First-principles data

With PBEsol, we obtain for the (101̄0) face of GaAl₅ (P3̄m1, trigonal) (7.4 Å thick film) a work function of 4.23 eV.
Calculations on the (100) face of LaCo₂Ga₅ (Immm, orthorhombic) (7.9 Å thick film) with r²SCAN+rVV10 yield a surface energy of 1.59 J/m².
Calculations on the (001) face of NbSn₂ (I4/mmm, tetragonal) (4.6 Å thick film) with PBEsol+DMFT yield a largest lasting moment of a d shell in the paramagnet of 0.354 μB, a largest instantaneous moment of a d shell of 1.828 μB and a mass enhancement of the quasiparticles of 1.177.
Calculations on a Mn-on-Cr substitution in NaCrSe₂ (P3̄m1, trigonal) (1/9 substitution) with r²SCAN+rVV10 yield a net spin moment of the cell of 28 μB and a largest spin moment on one atom of 4.085 μB.
Calculations on the neutral S vacancy (site 2 of 4) in TiMoS₂Se₂ (Pm, monoclinic) (24-atom simulation cell, with respect to the elemental phases) with LDA (remark: doubtful: it includes the strain energy of another functional's geometry) yield a formation energy of 3.99 eV.
With HSE06, we obtain for S substituting for Br (site 1 of 2) in Tl2PdFBr3 (Amm2) (1 in 12) (remark: doubtful: it includes the strain energy of another functional's geometry) a substitution energy of 2.06 eV.
Calculations on the neutral S vacancy (6-fold site) in Ca₃Y₃AgS₈ (R3̄m, rhombohedral) (30-atom simulation cell, with respect to the elemental phases) with HSE06 yield a formation energy of 4.99 eV.
Calculations on a P-on-Si substitution (site 2 of 4) in CSi₇ (P4̄m2, tetragonal) (1/28 substitution) with PET-OMat-S (machine-learned potential) yield a substitution energy of 0.51 eV.
With HSE06, we obtain for a 2D slab of GeS (remark: doubtful) an ionization potential of 7.08 eV.
Calculations on Gd₃Ag₃Si₂Ge (P6̄2m, hexagonal) with r2SCAN yield an elastic constant C13 of 65.97 GPa, an elastic constant C33 of 154.4 GPa, an elastic constant C44 of 66.79 GPa, a highest zone-centre vibration of the computed cell of 277.9 cm⁻¹, a largest spin moment on one atom of 7.092 μB and an energy of mixing from GdAgSi and GdAgGe in the P-62m structure of 1.326 meV/atom.
Calculations on Hf5C4N (C2/m) with PBEsol (remark: without LO-TO splitting) yield a highest zone-center phonon frequency of 673 cm⁻¹.
Calculations on a P-on-S substitution (site 5 of 7) in TaW₃S₇Se (Pm, monoclinic) (1/28 substitution) with TASK yield a density of states within about 0.4 eV of the Fermi level of 0.223 states/eV per atom.
With N12, we obtain for the (010) face of ThTlTe₂Br (P2₁/m, monoclinic) (8.9 Å thick film) (remark: doubtful: it includes the strain energy of another functional's geometry) a surface energy of 0.29 J/m².
With PBEsol+DMFT, we obtain for a vanadium-on-Mn substitution in MnPd₅S (P4/mmm, tetragonal) (1/4 substitution) a largest lasting moment of a d shell in the paramagnet of 4.275 μB and a largest instantaneous moment of a d shell of 4.333 μB.
Calculations on neutral In on the Mg site (next to 1 Ga, 8 In and 3 Mg) in ordered Mg₂In₂.₅Ga₀.₅ (P1̄, triclinic) (supercell size: 30 atoms) with r2SCAN yield a density of states within about 0.4 eV of the Fermi level of 0.367 states/eV per atom.
With r2SCAN, we obtain for the (110) face of V₂In (I4/mmm, tetragonal) (6.7 Å thick film) a work function of 4.47 eV.
Calculations on the neutral He interstitial in Cu₂InO₄ (I4₁/a, tetragonal) (supercell size: 28 atoms) with PBEsol+DMFT yield a largest lasting moment of a d shell in the paramagnet of 0.667 μB and a largest instantaneous moment of a d shell of 0.907 μB.
Calculations on the neutral Cu interstitial in CdSn₃Se₄ (R3̄m, rhombohedral) (32-atom simulation cell, with respect to the elemental phases) with r2SCAN yield a formation energy of 1.18 eV.
Calculations on a (110) slab of Ru₄CuAl₅ (approx. thickness: 9 Å, orientation: {310} (parent cubic basis), substitution: Ni for outermost Ru) with BEEF-vdW yield a density of states within about 0.2 eV of the Fermi level of 0.484 states/eV per atom.
Calculations on the neutral N interstitial in Ca₃LaSn₁₂ (P4/mmm, tetragonal) (32-atom simulation cell, with respect to the elemental phases) with PBEsol yield a formation energy of 0.81 eV.
With PBEsol, we obtain for SrTaNO₂ (Ima2, orthorhombic) a formation energy of -2.53 eV per atom.
Calculations on a S-on-Se substitution (site 1 of 3) in a sheet of GaSe (1/18 substitution) with HSE06 yield an electron affinity of 3.28 eV.
With PBEsol, we obtain for BaSbO₃ (R3̄, rhombohedral) a volume of 15.1 Å³ per atom.
With r²SCAN+SOC, we obtain for a Lu-on-Ti substitution in Ti₃Sn (Pm3̄m, cubic) (1/24 substitution) a density of states within about 0.4 eV of the Fermi level of 1.318 states/eV per atom.